First-principles data

Compound, Symmetry, System, Functional, Remark, Result, experimental value
theta-aluminium oxide, -, "As_Al (4-fold site), 1-in-16 replacement", B1WC, -, computed width of the largest electronic gap close to EF 4.568 eV; computed HOMO-LUMO energy gap ΔEHL 4.568 eV, "undoped Al2O3 (θ, C2/m): band gap 7.4 eV"
orthorhombic Cu₃SbTe₄, No. 42, -, r2SCAN, -, N(E) within ~0.4 eV of EF 0.352 states/eV per atom, -
Ga2AlAs3, Cc, "C substituting for As (site 3 of 3), 1 in 24", WC, -, computed width of the largest electronic gap close to EF 0.828 eV; computed HOMO-LUMO energy gap ΔEHL 0.000 eV, -
Pd4GaAl3, R3, "neutral Ga vacancy, 32-atom cell, from the pure elements", PBEsol, -, defect formation enthalpy ΔHf 2.46 eV, -
trigonal SrAg₂Te₂, No. 164, "(112̄0) surface, slab thickness = 6.9 Å", HISS, -, conduction band minimum below the vacuum level 2.76 eV, -
orthorhombic Cd₅S₃SeTe, No. 44, "(100) surface, slab thickness = 4.3 Å", PBEsol, -, IP 5.27 eV, -
monoclinic W₃MoS₇Se, No. 6, "2D form, 1 ML", r2SCAN+D3(BJ), -, energy of cleavage 0.45 J/m², -
W4STe7, Pm, "neutral S-on-Te antisite (site 5 of 7), 24-atom cell, from the pure elements", optB88-vdW, doubtful: it includes the strain energy of another functional's geometry, defect formation enthalpy ΔHf -1.71 eV, -
LaPtI, P-3m1, "sheet, 1 layer", HSE06+D3, -, energy of cleavage 0.16 J/m², -
trigonal CrTiWN₃, No. 156, "Ni_Cr, 1-in-4 replacement", LDA, doubtful: the result may owe much to the strain of another method's geometry, spin polarisation near the Fermi level 28.56 %; net spin magnetization integrated over the cell 5.32 μB; maximum local spin moment 1.511 μB, -
orthorhombic Mg₄La₂PtAg, No. 38, "(110) surface, slab thickness = 5.8 Å", PET-OMAD-S (machine-learned potential), -, surface energy γ 0.95 J/m², -
tetragonal Pt₂PdAl, No. 127, "neutral Pd_Al, supercell size: 32 atoms", r2SCAN, -, N(E) within ~0.4 eV of EF 0.701 states/eV per atom, -